{"compound": "LaPd3Au9", "space_group": "C2/m", "method": "r2SCAN meta-GGA", "mean atoms-in-molecules (AIM) basin volume for La [Å³]": 20.7, "mean atoms-in-molecules (AIM) basin volume for Pd [Å³]": 15.6, "mean atoms-in-molecules (AIM) basin volume for Au [Å³]": 19.4}
{"compound": "Se2S", "space_group": "P1", "method": "r2SCAN+rVV10 shifted to the HSE06 gap", "RI (long-wavelength limit)": 2.50, "clamped-ion dielectric permittivity ε(∞)": 6.26, "n(589 nm)": 2.91, "birefringence Δn at long wavelengths": 0.604, "birefringence Δn at 589 nm": 0.991, "direct absorption onset at α = 1 μm⁻¹ [eV]": 2.16}
{"compound": "MgMnFeO4", "space_group": "P4122", "method": "r2SCAN+U", "magnetization [T]": 0.16}
{"compound": "Sc2Au2Ga", "space_group": "P4/mbm", "method": "r2SCAN meta-GGA", "⟨q_Bader⟩(Sc) [e]": 1.66, "⟨q_Bader⟩(Au) [e]": -1.54, "⟨q_Bader⟩(Ga) [e]": -0.23}
{"compound": "MgTiNi2Sb2", "space_group": "I-42d", "system": "antimony-121 Mössbauer spectra", "method": "r2SCAN meta-GGA", "Sb isomer shift relative to InSb [mm/s]": 2.51, "quadrupole coupling eQV_zz at the Sb site [mm/s]": 1.55, "antimony electric field gradient (Vzz) [×10²¹ V/m²]": -3.54, "asymmetry parameter η of the Sb EFG tensor": 0.65}
{"compound": "LaAuOTe", "space_group": "P4/nmm", "method": "HSE06 hybrid DFT", "calculated band-gap energy [eV]": 1.63}
{"compound": "Sc3In3ZrSe8", "space_group": "R-3m", "method": "r2SCAN+rVV10", "mean atoms-in-molecules (AIM) basin volume for Sc [Å³]": 10.8, "mean atoms-in-molecules (AIM) basin volume for In [Å³]": 27.2, "mean atoms-in-molecules (AIM) basin volume for Zr [Å³]": 13.5, "mean atoms-in-molecules (AIM) basin volume for Se [Å³]": 32.5}
{"compound": "Sc4AgInGa2", "space_group": "R-3m", "method": "r2SCAN meta-GGA", "colour parameter L*": 76, "CIELAB red-green coordinate a*": 2, "color parameter b*": 2, "CIELAB chroma C*": 2}
{"compound": "Pb2Zn3(PO4)2(TeO3)2", "space_group": "P2_1/c", "method": "r2SCAN meta-GGA", "per-atom electron population of the occupied Pb(6s) states": 1.9, "normalized first moment of the occupied Pb 6s projected density of states about the VBM [eV]": -5.17, "per-atom electron population of the occupied Pb(6p) states": 0.8, "normalized first moment of the occupied Pb 6p projected density of states about the VBM [eV]": -3.51, "per-atom electron population of the occupied Zn(3d) states": 9.9, "normalized first moment of the occupied Zn 3d projected density of states about the VBM [eV]": -4.36}
{"compound": "Ni7IrZn4", "space_group": "P-1", "method": "r2SCAN meta-GGA", "mean atoms-in-molecules (AIM) basin volume for Ni [Å³]": 11.2, "mean atoms-in-molecules (AIM) basin volume for Ir [Å³]": 16.5, "mean atoms-in-molecules (AIM) basin volume for Zn [Å³]": 10.9}
{"compound": "IrIn6", "space_group": "P4/mmm", "method": "r2SCAN meta-GGA", "real permittivity ε′ at 633 nm": -23, "ε2 at 633 nm": 25}
{"compound": "Cs2NiP2S6", "space_group": "P2_1/c", "method": "r2SCAN+rVV10", "elastic constant C46 [GPa]": 0.5}
{"compound": "Fe2CrGa", "space_group": "F-43m", "method": "r2SCAN meta-GGA", "reflectance (λ = 450 nm) [%]": 54, "reflectance (λ = 550 nm) [%]": 53, "reflectance (λ = 633 nm) [%]": 56, "reflectance (λ = 650 nm) [%]": 59}
{"compound": "FeCo4Ni8", "space_group": "C2/m", "method": "r2SCAN meta-GGA", "elastic constant C11 [GPa]": 350, "elastic constant C12 [GPa]": 186, "elastic constant C13 [GPa]": 109, "elastic constant C22 [GPa]": 262, "elastic constant C23 [GPa]": 204, "elastic constant C33 [GPa]": 324}
{"compound": "Fe3InSn5", "space_group": "P6/mmm", "method": "r2SCAN meta-GGA", "calculated band-gap energy [eV]": 0.00}
{"compound": "Ba5In6", "space_group": "P-6m2", "method": "r2SCAN meta-GGA", "mean atoms-in-molecules (AIM) basin volume for Ba [Å³]": 33.5, "mean atoms-in-molecules (AIM) basin volume for In [Å³]": 40.1}